| formula | symmetry | case | method | remark | γ_surf [J/m^2] |
|---|---|---|---|---|---|
| TiMn2Sb (110) surface | Fm-3m | 4.2 Å thick layer | PBEsol+SOC | doubtful | 1.70 |